First-principles data

Q: What does SevenNet-0 (machine-learned potential) give for IrPS [P213, cubic] (+3.6% uniaxial strain along [001]) (remark: without LO-TO splitting)?
A: The highest-frequency Γ mode without LO–TO splitting is 359 1/cm.

Task: estimate the MACE-MPA-0 (machine-learned potential) result for Hf3VN4 [P-6m2] (remark: without LO-TO splitting).
Answer: highest-frequency Γ mode without LO–TO splitting 571 1/cm

Q: What does rVV10 give for MoNbSeTe3 [P3m1, trigonal] (-1.5% biaxial strain in the (0001) plane) (remark: without LO-TO splitting)?
A: The highest-frequency Γ mode without LO–TO splitting is 270 1/cm.

Task: estimate the r2SCAN meta-GGA result for NbCsNa2O4 [I-42m, tetragonal] (remark: without LO-TO splitting).
Answer: highest-frequency Γ mode without LO–TO splitting 808 1/cm

Task: estimate the DFT (PBEsol) result for MgCsRbBrCl3 [I4mm, tetragonal] (remark: without LO-TO splitting).
Answer: highest-frequency Γ mode without LO–TO splitting 258 1/cm

Task: estimate the PET-OMat-S (machine-learned potential) result for Ag2GeSTe2 [Cmc21, orthorhombic] (remark: without LO-TO splitting).
Answer: highest-frequency Γ mode without LO–TO splitting 295 1/cm

Task: estimate the SevenNet-l3i5 (machine-learned potential) result for Sc2ZrN3 [Immm] (-0.5% uniaxial strain along [010]) (remark: without LO-TO splitting).
Answer: highest-frequency Γ mode without LO–TO splitting 533 1/cm

Q: What does HSE06 hybrid DFT give for Zr3Mg [I4/mmm, tetragonal] (+0.75% biaxial strain in the (001) plane) (remark: without LO-TO splitting)?
A: The highest-frequency Γ mode without LO–TO splitting is 259 1/cm.